Calculated properties

Ti4CrAlN2 [P-6m2, no. 187] by PET-OMat-S (machine-learned potential) (remark: without LO-TO splitting) -> highest optical phonon frequency at Γ 558 1/cm
Ba2Ga3Ge [P6/mmm, no. 191] by DFT-PBEsol -> elastic stiffness c33 75.73 GPa, elastic stiffness c44 32.35 GPa, maximum phonon frequency at Γ (simulation cell) 224.8 1/cm, excess enthalpy over a mechanical mixture of P6/mmm BaGa2 and P6/mmm BaGe2 -53.48 meV atom⁻¹, Poisson's ratio from the Hill-averaged bulk and shear moduli 0.186, longitudinal wave velocity of the polycrystalline aggregate 3.997 km s⁻¹
NbVGe2Sb2 [P4mm, no. 99], scandium atom occupying a niobium lattice site, on 1 of 4 sublattice sites by DFT (LDA) (remark: doubtful: it includes the strain energy of another functional's geometry) -> substitution energy -0.62 eV
Co3Ni2AgAl15 [Cm, no. 8] by EAM (force field) (remark: doubtful: it relaxed to a cell whose proportions differ from the given one's by over 8%) -> bulk modulus B 94 GPa